DFT results

a-Ga0.9Sr0.1O1.45 in contact with GaN
functional: r²SCAN
remark: a learned potential made the glass
density of the insulating layer: 4.757 g/cm3
gate dielectric optical permittivity ε_opt: 3.257

a-Ca0.6Si0.4O1.2N0.13 in contact with 4H-SiC
functional: r²SCAN
remark: a learned potential made the glass
density of the insulating layer: 2.716 g/cm3
gate dielectric optical permittivity ε_opt: 2.788

a-Si0.6Tb0.4O1.8 in contact with monolayer WS2
functional: r²SCAN
remark: a learned potential made the glass; this method failed its lab check
density of the insulating layer: 4.572 g/cm3
gate dielectric optical permittivity ε_opt: 2.786

a-Ga0.8Al0.2O0.91N0.39 in contact with 4H-SiC
functional: r²SCAN
remark: a learned potential made the glass
density of the insulating layer: 4.680 g/cm3
gate dielectric optical permittivity ε_opt: 3.834

amorphous P0.8Sc0.2O2.3 on GaN
functional: r²SCAN
remark: a learned potential made the glass
density of the insulating layer: 2.219 g/cm3
gate dielectric optical permittivity ε_opt: 2.248

a-ZrO1.22N0.52 in contact with SiGe
functional: r²SCAN
remark: a learned potential made the glass; this method failed its lab check
density of the insulating layer: 5.437 g/cm3
gate dielectric optical permittivity ε_opt: 5.655

a-Hf0.7Sn0.3O2 in contact with 4H-SiC
functional: r²SCAN
remark: a learned potential made the glass
density of the insulating layer: 7.950 g/cm3
gate dielectric optical permittivity ε_opt: 3.957

amorphous Si0.7Ga0.3O1.85 on SiGe
functional: r²SCAN
remark: a learned potential made the glass; this method failed its lab check
density of the insulating layer: 2.716 g/cm3
gate dielectric optical permittivity ε_opt: 2.291

a-Dy0.7Hf0.3O1.65 in contact with GaN
functional: r²SCAN
remark: a learned potential made the glass
density of the insulating layer: 8.387 g/cm3
gate dielectric optical permittivity ε_opt: 3.843

a-Hf2Nd2O7 in contact with 4H-SiC
functional: r²SCAN
remark: a learned potential made the glass
density of the insulating layer: 7.869 g/cm3
gate dielectric optical permittivity ε_opt: 4.094

amorphous Be0.6Tb0.4O1.2 on GaN
functional: r²SCAN
remark: a learned potential made the glass
density of the insulating layer: 5.915 g/cm3
gate dielectric optical permittivity ε_opt: 3.396

a-Ta0.9Hf0.1O2.45 in contact with GaN
functional: r²SCAN
remark: a learned potential made the glass
density of the insulating layer: 7.038 g/cm3
gate dielectric optical permittivity ε_opt: 3.941

a-Mg0.7Ta0.3O1.45 in contact with GaN
functional: r²SCAN
remark: a learned potential made the glass
density of the insulating layer: 5.196 g/cm3
gate dielectric optical permittivity ε_opt: 3.300

a-MgO in contact with In2AsP
functional: r²SCAN
remark: a learned potential made the glass; this method failed its lab check
density of the insulating layer: 2.906 g/cm3
gate dielectric optical permittivity ε_opt: 2.899

amorphous La0.7Nb0.3O1.8 on GaN
functional: r²SCAN
remark: a learned potential made the glass
density of the insulating layer: 5.680 g/cm3
gate dielectric optical permittivity ε_opt: 4.201

a-B0.5Ti0.5O1.07N0.46 in contact with 4H-SiC
functional: r²SCAN
remark: a learned potential made the glass
density of the insulating layer: 2.758 g/cm3
gate dielectric optical permittivity ε_opt: 4.264